Within r2SCAN+rVV10, LaZrSb (space group I4/mmm) (remark: the magnetic order is undecided) is found to have a maximum atomic magnetic moment μ_max of 0.20 Bohr magnetons, a magnetic polarization J of 0.00 T, an absolute value of the spin polarization at E_F of 0.0 % and an energy of the lowest non-ferromagnetic order relative to the ferromagnetic state of -2 meV per magnetic atom.

Within VASP (PBE, half hole), H3C–Si(NH)–O–Si(O)–OCH3 dimers at +1.5% strain is found to have a N 1s core-level shift of -1.77 eV and a Si 2p binding energy shift of the right atom of 2.02 eV.

Within band alignment in G0W0 (on r2SCAN's bands), the (1 0 0) face of O6ReV (space group No. 5) is found to have a quasiparticle ionisation energy (IE) from G_0W_0 of 8.95 eV and an electron affinity χ of the lowest-energy surface from G_0W_0 of 5.71 eV.

Within r2SCAN, CuLi3O2 (space group No. 155) is found to have a ΔE_f of -1.39 eV/atom.

SnSe:Na ([Na] = 10^18.2 cm⁻³, growth temperature 310 °C, anion share 1) was studied in VASP (PBEsol with hybrid band edges), where its log10 of the hole concentration in cm⁻³ equals 18.30 and its solute supersaturation Δμ equals -0.289 eV.

AlPdSm (space group No. 189) was studied in r2SCAN, where its ΔE_f equals -0.87 eV/atom.

Within PBE, the (0 0 1) face of Al4CaCsGe4 (space group No. 123) (differently terminated) is found to have a γ_surf of 0.42 J/m^2.

tetragonal bismuth(III) oxyiodide (space group No. 129) was studied in r2SCAN+rVV10, where its magnetic moment per atom equals 0.00 μB/atom.